DFT results

Compound	Symmetry	Case	Functional	Remark	Result
GaAl3P2Sb2	R3m	+3.6% shear strain between [11-20] and [1-100]	PET-MAD-S 1.6 (machine-learned potential)	-	E_strain 3.726 meV per atom; shear stress 1.311 GPa
orthorhombic CoMo3	Immm, No. 71	[001] axis strained uniaxially by +1%	r2SCAN+rVV10	-	volume per atom 14.6 Å^3/atom
cubic VMnIn2	F-43m, No. 216	-	r²SCAN	-	N(E) within ~0.2 eV of E_F 0.958 states/eV per atom; Fermi velocity averaged over the Fermi surface 3.371 10⁵ m/s; spin polarization P close to the Fermi level 14.81 %; largest atomic spin magnetic moment 4.284 μ_B
InAl2NAs2	P3m1	+3% biaxial strain in the (0001) plane	SCAN0	-	calculated smallest direct gap 1.028 eV; E_strain 19.78 meV per atom; mean biaxial stress (tension positive) 5.534 GPa
triclinic ordered GaSe0.5S0.5	P1, No. 1	-	HSE06+D3(BJ)	-	maximum zone-centre phonon frequency ω_max of the modelled cell 353.6 1/cm; formation energy referenced to the R-3m phases of GaS and GaSe 3.959 meV per atom
trigonal TiNi2As2	P-3m1, No. 164	-	r²SCAN	-	N(E) within ~0.2 eV of E_F 0.743 states/eV per atom; Drude ħω_p (rms average over x, y and z) 4.769 eV; ab-plane unscreened plasma frequency 4.724 eV; c-axis Drude plasma frequency 4.858 eV; ρ_0λ averaged over transport directions 9.781 10⁻¹⁶ Ω m²; ρ_0λ within the basal plane 9.873 10⁻¹⁶ Ω m²
trigonal ordered Mg0.375Cd0.125Zn0.5Se	P3m1, No. 156	using the Mg3CdZn4S8 cell parameters	r²SCAN	-	calculated smallest direct gap 2.003 eV
Fe4SbAs	Imma	-	HSE03	-	net spin moment 2.02 Bohr magnetons per atom
cubic Cs2NaGaH6	Fm-3m, No. 225	using the Cs2NaInH6 cell parameters	r²SCAN	-	average nearest-neighbor distance 2.162 Å; mean distance between the gallium site and the 6 closest atoms 1.813 Å
Ga2Ge2TeS	P2/m	-	rVV10	-	calculated density 4.678 g/cc; average nearest-neighbor distance 2.479 Å; cell parameter a 6.889 Å; cell parameter along the b axis 4.027 Å; lattice parameter c 11.73 Å; angle between the a and c axes of the conventional cell 104.2 deg
cubic LiAg2Si	Fm-3m, No. 225	using the LiCu2Si cell parameters	HSE06	-	calculated band gap 0.00 eV
tetragonal VMnGa	I4mm, No. 107	-	LDA	-	formation energy from the elements -0.27 eV/atom
tetragonal NbAl2Mn3	P4/mmm, No. 123	-	LDA	-	formation energy from the elements -0.15 eV/atom
NaScSeTe	R3m	-	vdW-DF-C09	without LO-TO splitting	top zone-centre optical mode 263 1/cm
orthorhombic potassium metaniobate (KNbO3)	Amm2, No. 38	-	DD-RSH-CAM	-	calculated band gap 4.42 eV
trigonal Al3PAs2	P3m1, No. 156	-	PBEsol	-	C13 40.78 GPa; C33 149.1 GPa; C44 36.44 GPa; Poisson's ratio (Hill) 0.272; empirical Vickers hardness estimate 6.252 GPa; longitudinal acoustic velocity (polycrystalline average) 6.343 km s⁻¹